Calculated properties

r2SCAN predicts that tetragonal AgMnOSe in P4/nmm has an interband part of Im ε(ω) at a photon energy of 0.5 eV of 35, an interband part of Im ε(ω) at a photon energy of 0.75 eV of 15, an interband part of Im ε(ω) at a photon energy of 1 eV of 6.5, an interband part of Im ε(ω) at a photon energy of 1.25 eV of 3.5, an interband part of Im ε(ω) at a photon energy of 1.5 eV of 2.4 and an interband part of Im ε(ω) at a photon energy of 2 eV of 0.28.